The reaction N-H* + Ru(EtCp)(dmpd) → N-Ru(dmpd)* + EtCpH (Ru(EtCp)(dmpd) = (2,4-dimethylpentadienyl)(ethylcyclopentadienyl)ruthenium) at a full inhibitor layer of acetic acid (bound by AcOH + NH2* → C2H3O2* + NH3; 4.3 per nm²) on a-Si3N4 with 4.3 NH2/nm² and 4.3 NH/nm² (surface cell area 1.16 nm²) was studied in r2SCAN+rVV10 (remark: a spectator ligand has slipped on or left its metal; one patch of a glass that a learned potential made; the slab has a lower form), where its reacting H-C distance at the transition state equals 1.44 Å, its reacting Ru-N distance at the transition state equals 2.14 Å, its reacting N-H distance at the transition state equals 2.47 Å, its reacting Ru-C distance at the transition state, shortest of 5 equals 2.15 Å and its largest of 5 reacting Ru–C interatomic distances at the saddle point equals 2.21 Å.
Within r2SCAN+rVV10, the reaction O-H* + Mo(PhEt)2 → O-Mo(PhEt)(PhEt·H)* (Mo(PhEt)2 = bis(ethylbenzene)molybdenum) at a full inhibitor layer of acetic acid (bound by AcOH + OH* → C2H3O2* + H2O; 5.4 per nm²) on a-Al2O3 (7.2 OH/nm²) (surface cell area 1.11 nm²) (remark: an unconfirmed saddle; one patch of a glass that a learned potential made; the reference layer relaxed to a lower form; the slab has a lower form) is found to have a reacting H-C distance at the transition state of 1.36 Å, a reacting Mo-O distance at the transition state of 2.21 Å, a reacting O-H distance at the transition state of 1.31 Å and a reacting Mo-C distance at the transition state of 3.39 Å.
The reaction O-H* + Ru(PhEt)(Et-chd) → O-Ru(PhEt)(Et-chd·H)* (Ru(PhEt)(Et-chd) = (1-ethyl-1,4-cyclohexadiene)(ethylbenzene)ruthenium) at a full inhibitor layer of acetic acid (bound by AcOH + OH* → C2H3O2* + H2O; 0.7 per nm²) on methylated amorphous SiO2 as a model for SiOCH, with 2.8 Si–CH3 nm⁻² and 1.4 OH nm⁻² (surface cell area 1.45 nm²) was studied in r2SCAN+rVV10 (remark: one patch of a glass that a learned potential made; the slab may have a lower form), where its reacting H-C distance at the transition state equals 1.15 Å, its reacting Ru-O distance at the transition state equals 2.80 Å, its reacting O-H distance at the transition state equals 1.72 Å and its reacting Ru-C distance at the transition state equals 2.43 Å.
Within r2SCAN+rVV10, the reaction O-H* + Hf(MeCp)2Me2 → O-Hf(MeCp)2Me* + CH4 (Hf(MeCp)2Me2 = dimethylbis(methylcyclopentadienyl)hafnium) at a full inhibitor layer of (dimethylamino)trimethylsilane (bound by SiMe3(NMe2) + H* → SiC3H9* + C2H7N; 2.5 per nm²) on a-HfO2 (6.7 OH/nm²) (surface cell area 1.19 nm²) (remark: a surface atom is drawn up, over an unknown barrier; an unconfirmed saddle; one patch of a glass that a learned potential made) is found to have a reacting H-C distance at the transition state of 1.40 Å, a reacting Hf-O distance at the transition state of 2.50 Å, a reacting O-H distance at the transition state of 1.22 Å and a reacting Hf-C distance at the transition state of 2.45 Å.
The reaction O-H* + Ru(tmm)(CO)3 → O-Ru(CO)3(tmm·H)* (Ru(tmm)(CO)3 = tricarbonyl(trimethylenemethane)ruthenium) at a full inhibitor layer of (dimethylamino)trimethylsilane (bound by SiMe3(NMe2) + H* → SiC3H9* + C2H7N; 2.5 per nm²), less one molecule per cell, on amorphous Si2N2O surface terminated with 1.7 NH2, 3.4 OH and 3.4 NH groups per nm² (surface cell area 1.18 nm²) was studied in r2SCAN+rVV10 (remark: one patch of a glass that a learned potential made; the slab has a lower form), where its reacting H-C distance at the transition state equals 1.27 Å, its reacting Ru-O distance at the transition state equals 2.87 Å, its reacting O-H distance at the transition state equals 1.46 Å and its reacting Ru-C distance at the transition state equals 2.47 Å.
The reaction O-H* + Ru(EtCp)2 → O-Ru(EtCp)* + EtCpH (Ru(EtCp)2 = bis(ethylcyclopentadienyl)ruthenium) at a full inhibitor layer of pyridine (bound by pyridine + H* → C5H6N*; 1.4 per nm²), less one molecule per cell, on a-TiO2 (4.1 OH/nm²) (surface cell area 1.46 nm²) was studied in r2SCAN+rVV10 (remark: one patch of a glass that a learned potential made), where its reacting H-C distance at the transition state equals 1.36 Å, its smaller reactive Ru-O separation at the transition state equals 2.14 Å, its longer of the two reacting Ru-O distances at the TS equals 2.17 Å, its reacting O-H distance at the transition state equals 1.29 Å, its reacting Ru-C distance at the transition state, shortest of 5 equals 2.45 Å and its largest of 5 reacting Ru–C interatomic distances at the saddle point equals 3.70 Å.
The reaction [C5H6O2]H* + RuCp2 → [C5H6O2]Ru(C5H5)* + CpH (RuCp2 = bis(cyclopentadienyl)ruthenium) at a full inhibitor layer of acetylacetone (enol) (bound by Hacac → C5H7O2* + ½ H2; 2.5 per nm²) on bare Ru(0001) (1.57 nm² cell) was studied in r2SCAN+rVV10, where its reacting H-C distance at the transition state equals 1.35 Å, its reacting Ru-O distance at the transition state equals 2.21 Å, its reacting O-H distance at the transition state equals 1.26 Å, its reacting Ru-C distance at the transition state, shortest of 5 equals 2.17 Å and its largest of 5 reacting Ru–C interatomic distances at the saddle point equals 2.95 Å.
The reaction O-H* + Ru(EtCp)2 → O-Ru(EtCp)* + EtCpH (Ru(EtCp)2 = bis(ethylcyclopentadienyl)ruthenium) at a full inhibitor layer of (dimethylamino)trimethylsilane (bound by SiMe3(NMe2) + H* → SiC3H9* + C2H7N; 2.5 per nm²) on OH-terminated disordered RuO2 layer on Ru(0001) at 3.8 OH/nm², modelling native ruthenium oxide (surface cell area 1.57 nm²) was studied in r2SCAN+rVV10 (remark: a surface atom is drawn up, over an unknown barrier; an unconfirmed saddle; one patch of a glass that a learned potential made), where its reacting H-C distance at the transition state equals 1.36 Å, its reacting Ru-O distance at the transition state equals 2.06 Å, its reacting O-H distance at the transition state equals 1.25 Å, its reacting Ru-C distance at the transition state, shortest of 5 equals 2.22 Å and its largest of 5 reacting Ru–C interatomic distances at the saddle point equals 3.26 Å.